DFT results

Formula & Space group & Case & Method & Enthalpy relative to the P6222 phase [meV atom⁻¹] \\
\hline
SiO₂ & P4₁2₁2 & under 5 GPa & Vashishta (force field) & -25.75 \\
GeO₂ & P4₁2₁2 & under 6 GPa & PET-OMAD-S (machine-learned potential) & -173.3 \\
alpha-quartz-type CO₂ & - & under 9 GPa & DFT (LDA) & -226.1 \\